DFT results

non-crystalline InGaZnO4, Zn atom (bonded to 5 O; 2.77 Å from the defect) at interstitial H (charge +1; as a hydroxyl; nearest metals Ga at 2.4 Å, Zn at 2.5 Å, Zn at 2.7 Å, Zn at 2.8 Å and Ga at 3.0 Å) by LAK on r²SCAN geometries (remark: such values missed their lab check; a learned potential made the glass) -> ⁶⁷Zn C_Q -34.4 MHz